DFT results

PBEsol predicts that a (001)-oriented rock-salt LaP surface (#225) (15.1 Å thick layer) (remark: doubtful: it includes the strain energy of another functional's geometry) has a surface energy of 0.7 J m-2.

PBEsol gives ThCr2Si2-type BaRh2As2 a DOS within ~0.2 eV of E_F of 0.667 states/eV per atom.